{"compound": "RhGe2", "space_group": "Fm-3m", "method": "rSCAN", "volume [Å³/atom]": 17.0}